At the PBE0-D3(BJ)/SMD//B3LYP-D4 with no outer waters level, aqueous complex formation ([Pb(C2H7NO)(H2O)4]^2+ + C2H7NO = [Pb(C2H7NO)2(H2O)]^2+ + 3 H2O) (ligand, in any protonation state: ethanolamine) (remark: the same calculation in ωB97M-V/SMD missed its lab check; the method's mean absolute error on like measurements is 10.0 log units) shows a log K for binding at 25 °C of 6.0. At the HSE06 on r²SCAN geometries level, an O atom (bonded to 1 In and 2 Ga at 1.85 to 2.15 Å) in non-crystalline In-Ga oxide of metal composition In:Ga = 1:1 (defect-free, quenched sample 6) (remark: such values missed their lab check; a learned potential made the glass) shows a ¹⁷O QCC (C_Q) of 5.17 MHz. At the GGA-PBEsol level, an Pt adatom at a close-packed step edge on Pt(100) shows an energy at the lower step edge relative to the terrace of -0.191 eV. At the r²SCAN+rVV10 level, an isolated Al adatom on Cu(111) under 3% biaxial tensile strain (remark: not checked against measurements) shows a surface migration energy by the hopping mechanism, easiest direction of 0.041 eV. According to r²SCAN, an In atom (bonded to 5 O and 1 H; to 5 O without the defect; 1.89 Å from the defect) at interstitial H (charge -1; as H on metal; nearest metals Zn at 1.8 Å, In at 1.9 Å, In at 2.3 Å, Zn at 2.8 Å and Zn at 3.2 Å) in non-crystalline In-Zn oxide of metal composition In:Zn = 1:2 (remark: such values missed their lab check, which had only other elements; a learned potential made the glass; usually not the lowest form at this charge; includes a lasting rearrangement of the glass) has a ¹¹⁵In quadrupole coupling C_Q (eQV_zz/h) of 242 MHz and an electric-field-gradient (EFG) asymmetry η of 0.85. According to r²SCAN on HSE06 geometries, a C_{N}-B_{Si} pair in sinoite (disilicon dinitride oxide) (charge -1, spin 1/2, about C1 symmetry, nucleus: Si with 1 O at 1.63 Å, 2 N at 1.72 to 1.75 Å and 1 C at 1.81 Å, 1.81 Å from the atom with the most spin) has a local spin population from Voronoi analysis of 0.021 electrons. According to optB88-vdW//rev-vdW-DF2, Co(CO)3(NO) adsorbed on Al/Co-terminated CoAl(110) precovered with 4.4 CO per nm² (0.91 nm² cell) (remark: the same calculation in rev-vdW-DF2 missed its lab check on clean surfaces; an adsorbed state may be short-lived) has a ΔE_ads relative to the clean surface (positive = weaker adsorption) of 0.24 eV. According to r²SCAN-D4//ωB97X-D3(BJ), the gas-phase protolysis TaCp(CO)4 + HI → TaI(CO)4 + CpH (remark: the same calculation in ωB97M-V missed its lab check on activation energies; DFT didn't confirm the whole path; part of the path wasn't followed, so the barrier may be higher) has an enthalpy change from the separated reactants to the singlet activated complex at 298 K of 120.6 kJ mol⁻¹. According to r²SCAN, a V_{In}-Se_{P} pair in zinc-blende indium(III) phosphide (charge -2, atom: P with 3 In at 2.52 to 2.53 Å, 2.2 Å from the defect) has a ground-state q_Bader(P) of -0.66 e and a change in P Bader charge relative to the perfect crystal of 0.16 e. At the GGA-PBEsol level, cubic cerium dioxide (space group Fm-3m, No. 225) (fluorite-type structure, in tension along [100], other stresses relaxed) (remark: past the first instability in r2SCAN) shows a true stress at 7.5% elongation of 21.4 GPa, a true stress at 10% elongation of 27.9 GPa, a true stress at 12.5% elongation of 34.1 GPa, a true stress at 15% elongation of 40.0 GPa, a true stress at 17.5% elongation of 45.5 GPa and a true stress at 20% elongation of 50.6 GPa. At the PBEsol on HSE06 geometries level, a V_{N}-S_{N} pair in wurtzite aluminum nitride (charge -1, spin 1/2, about C1 symmetry, nucleus: S with 4 Al at 2.21 to 2.33 Å, part of the defect, 3.46 Å from the atom with the most spin) (remark: the isotropic part lacks core polarization) shows an A_iso(³³S) of 1.49 MHz and an anisotropic ³³S hyperfine parameter b (A∥ = a + 2b) of 0.09 MHz. At the RPBE + harmonic transition-state theory on rescaled r²SCAN geometries and vibrations level, diffusion of interstitial fluorine in cubic zirconium monocarbide (space group Fm-3m, No. 225) (at rest F takes a site of C and pushes that atom out) (remark: not checked against measurements; most of the impurity would be trapped at vacancies, so a measured diffusivity would be lower; reaching this path from the most stable site may cost more) shows a log10 diffusivity (m²/s, T = 100 °C) of -52.0, a log10 diffusivity (m²/s, T = 400 °C) of -32.2, a log10 diffusivity (m²/s, T = 800 °C) of -23.1, an Arrhenius activation energy Ea of diffusion at 400 °C of 3.28 eV and a log₁₀ of the diffusivity prefactor in m²/s at 400 °C of -7.7. According to B3LYP-D4/C-PCM, hydrolysis of the Si–N bond in the silicon nitride cluster model Si(OH)3-NHSi(NH2)3 by water in aqueous solution (3 further explicit waters, in pure water, associative path) (remark: this method missed its lab check; ωB97M-V's Si-N barriers are far below those from measured etch rates) has a Gibbs free energy increase at 25 °C between the two points that define the ωB97M-V barrier of 80.1 kJ mol⁻¹. According to binary-encounter-Bethe (BEB) theory on G0W0 levels//ωB97X-D3(BJ), gaseous WMe (name: methyltungsten) (remark: not checked against measurements) has an electron-impact TICS at 50 eV of 11.2 Å², an electron-impact TICS at 70 eV of 11.2 Å², an electron-impact TICS at 100 eV of 10.5 Å², an electron-impact TICS at 200 eV of 7.95 Å², an electron-impact TICS at 500 eV of 4.53 Å² and an electron-impact TICS at 1000 eV of 2.71 Å². According to PBE0-D3(BJ)//ωB97X-D3(BJ), the gas-phase protolysis SiH2Cl2 + CH3SH → SiHCl2SCH3 + H2 has a reaction enthalpy ΔHr (298 K) of -56.3 kJ mol⁻¹. At the transition-state theory on r²SCAN+rVV10 with PBEsol's prefactor level, the isolated Cu adatom on Zr(0001) at an A step (square microfacet) (remark: this method missed its lab check on barriers; the slab's magnetism may be an artefact) shows a single-path hop rate of a step-attached adatom along the step foot at 25 °C of 580000 s⁻¹, a single-path hop rate of a step-attached adatom along the step foot at 100 °C of 1.3e+07 s⁻¹, a single-path hop rate of a step-attached adatom along the step foot at 250 °C of 4.5e+08 s⁻¹ and a single-path hop rate of a step-attached adatom along the step foot at 400 °C of 3.2e+09 s⁻¹. At the rev-vdW-DF2 with HSE06 band edges level, Ta on Al's site in InAl3P4 (space group P-43m) (an ordered alloy, with the pure elements as reservoirs) (remark: not checked against measurements) shows a defect formation energy at mid-gap of 2.58 eV and a most stable charge state with the Fermi level at midgap of 1 e. At the PW6B95-D3(BJ)//ωB97X-D3(BJ) level, the gas-phase abstraction MoI4 + CH3 → MoI3 + CH3I (remark: the same calculation in ωB97M-V missed its lab check on transition metals' reaction enthalpies) shows a reaction enthalpy ΔHr (298 K) of -7.2 kJ mol⁻¹. At the r²SCAN-D4//ωB97X-D3(BJ) level, the ligand-exchange pathway from SiH2I2 + AlI3 to SiHI3 + AlHI2 in the gas phase (remark: not checked against measurements) shows a reaction enthalpy ΔHr (298 K) of 64.5 kJ mol⁻¹. At the rev-vdW-DF2 level, one Pd atom replacing one Al atom 1.1 Å under the Al-terminated (110) face of Al3Ti (remark: this method missed its lab check on pure metals) shows a substitution energy of Pd for Al relative to bulk Pd and bulk Al of -0.15 eV and a solute segregation energy (zero at the corresponding site 4.0 Å deep, negative where this site is more stable) of -0.67 eV. According to r²SCAN-D4/SMD//B3LYP-D4, Si–Si bond breaking by HF attack on Si(OH)3-SiH2F in water (cluster model for Si) (3 further explicit waters, etchant at 1 mol/L, an alternative to the lowest path found, associative path) (remark: this method missed its lab check) has a ΔG‡ at 25 °C (maximum rise in G from the reactants or any prior minimum) of 73.7 kJ mol⁻¹. At the r²SCAN+rVV10 level, a surface O atom (bonded to Ir, and to Si of the adsorbate; 0.8 Å above the adsorbate-free surface's top heavy atom) beside reacted SiMe2Cl2 (split into C2H6ClSi (on Ir and O) and Cl (on Ir)) on Ir(111) surface with a 1/4 ML (2×2) oxygen overlayer in fcc hollow sites (coverage 0.98 per nm²) (remark: other products may be lower) shows an oxygen–iridium bond length of 2.01 angstrom and a length of the O-Si bond to the adsorbed species of 1.60 angstrom. At the transition-state theory on RPBE//r²SCAN+rVV10 level, the reaction O-H* + O-Mn(EtCp)* → (O)2Mn* + EtCpH (later ligand exchange; following O-H* + Mn(EtCp)2 → O-Mn(EtCp)* + EtCpH; the grafted Mn is bonded to one O and one OH of the surface) on amorphous SiO2 with a surface OH concentration of 4.1 per nm² (1.45 nm² cell) (remark: r2SCAN+rVV10 missed its lab check on barriers; one patch of a glass that a learned potential made; the products lie above the transition state; the reference surface isn't in its lowest form) shows a log k (base 10, s⁻¹) relative to the beginning of the reaction pathway, T = 100 °C of 6.1, a log k (base 10, s⁻¹) relative to the beginning of the reaction pathway, T = 200 °C of 7.4, a log k (base 10, s⁻¹) relative to the beginning of the reaction pathway, T = 300 °C of 8.2 and a log k (base 10, s⁻¹) relative to the beginning of the reaction pathway, T = 400 °C of 8.8. According to r²SCAN, an O atom (bonded to 2 In and 1 Ga; 3.88 Å from the defect) at interstitial H (charge -1; as H on metal; nearest metals In at 1.8 Å, Ga at 1.9 Å, Ga at 2.6 Å, In at 2.7 Å and Ga at 3.2 Å) in non-crystalline In-Ga oxide of metal composition In:Ga = 1:2 (remark: not checked against measurements; a learned potential made the glass; usually not the lowest form at this charge; without the cell's charged background, about 0.2 eV higher per unit of positive charge; with the core hole its sign may differ) has an initial-state oxygen 1s core-electron binding energy minus its mean value in the film without defects of -0.52 eV and a ΔEB(O 1s, initial state) with respect to the same site in the defect-free cell of -0.10 eV. At the r²SCAN+rVV10 level, the (11-20) 180° domain wall in wurtzite Al0.667Mg0.167Zr0.167N (the armchair inversion boundary, one random arrangement of 240 sites) shows a mean Al bond length inside a domain of 1.910 angstrom, a mean Mg bond length inside a domain of 2.062 angstrom, a mean Zr bond length inside a domain of 2.064 angstrom, a mean Al bond length at the domain wall of 1.905 angstrom, a mean Mg bond length at the domain wall of 2.058 angstrom and a mean Zr bond length at the domain wall of 2.069 angstrom. According to r²SCAN on HSE06 geometries, a Li_{i}-Zn_{Ga} pair in monoclinic gallium(III) oxide (charge +1, spin 1/2, on the Ga site with 4 O at a mean 1.84 Å, about C1 symmetry, nucleus: O with 2 Ga at 1.90 to 2.01 Å and 1 Zn at 1.92 Å, with the most spin) has a ¹⁷O quadrupolar coupling constant CQ of -6.19 MHz and a local spin population from Voronoi analysis of 0.550 electrons. At the RPBE on r²SCAN geometries level, Cu migration by the vacancy mechanism in Ni2Si (space group Pnma) (on Ni's site, paired with a vacancy of Ni, axes b < a < c) (remark: not checked against measurements) shows a solute–vacancy binding enthalpy at 0 K (positive when the pair is bound) of 0.08 eV. At the LAK ΔSCF on r²SCAN geometries level, an O atom (neighbours Zn at 1.90 Å (which has 4 O), Ga at 1.92 Å (4 O), Zn at 1.96 Å (4 O), In at 2.27 Å (6 O); 2.8 Å from the defect) at an O vacancy (charge +2; the missing O was bonded to 2 In and 1 Zn; nearest metals Zn at 2.4 Å, Zn at 2.6 Å, In at 2.7 Å, In at 3.0 Å and In at 3.1 Å) in amorphous In-Ga-Zn oxide (In:Ga:Zn = 2:1:3) (remark: not checked against measurements; a learned potential made the glass; without the cell's charged background, about 0.2 eV higher per unit of positive charge) shows an O 1s core-level shift (CLS) from the mean O binding energy in the pristine film of 0.73 eV. According to RPBE//rev-vdW-DF2, Al(CH3CH(CH2)CH3)I adsorbed on Al-terminated D023-ZrAl3(110) (remark: the same calculation in rev-vdW-DF2 missed its lab check) has a formation energy relative to Al(s), CH4(g), HI(g) and H2(g) of 1.47 eV. According to ωB97X-D3(BJ), the gas-phase formation of ReF5I and HF from ReF6 and HI by protonolysis has a Re-I distance (new bond, first product) of 2.56 angstrom, a Re–I Mayer bond order in the first product (new bond) of 1.31, a Hirshfeld atomic charge of rhenium in product 1 of 0.77 e, a distance between the newly bonded H and F atoms in the second product of 0.93 angstrom and a Mayer bond order of the second product's new hydrogen–fluorine bond of 0.97. According to binary-encounter-Bethe (BEB) theory on G0W0 levels//ωB97X-D3(BJ), gaseous Bi(vinyl)3 (name: trivinylbismuth) (remark: not checked against measurements) has an electron-impact TICS at 10 eV of 0.336 Å², an electron-impact TICS at 12 eV of 2.04 Å², an electron-impact TICS at 15 eV of 4.81 Å², an electron-impact TICS at 20 eV of 9.65 Å², an electron-impact TICS at 30 eV of 16.3 Å² and an electron-impact TICS at 50 eV of 20.9 Å². At the PBEsol on HSE06 geometries level, Ga on Si's site next to interstitial Ni in diamond cubic Si (space group Fd-3m) (charge 0, spin 1/2, about Cs symmetry, nucleus: Si with 1 Ni at 2.33 Å, 3 Si at 2.34 to 2.37 Å and 1 Ga at 2.55 Å, 2.33 Å from the atom with the most spin, mean of 2 alike) (remark: the isotropic part lacks core polarization) shows an isotropic HFCC of ²⁹Si of -5.80 MHz and an anisotropic ²⁹Si hyperfine constant b (A∥ = a + 2b) of -8.37 MHz.